A surface Hf atom (bonded to 8 O; 2.1 Å below the adsorbate-free surface's top heavy atom) beside reacted F2 (split into 2 × F (on Hf)) on hydroxyl-covered m-HfO2(-111) with terminal OH at 2.3/nm², bridging OH at 2.3/nm² and H2O at 2.3/nm² (adsorbed at an areal density of 0.76/nm²) was studied in HSE06 ΔSCF on r2SCAN+rVV10 geometries (remark: its lab check passed, but had no case like this; its calibration, in a metal, may not carry over; other products may be lower; less sure for a transition metal in a compound), where its core-level Hf 4f7/2 binding energy (from the vacuum level of the adsorbate-free surface, calibrated to one measured line) equals 21.01 eV.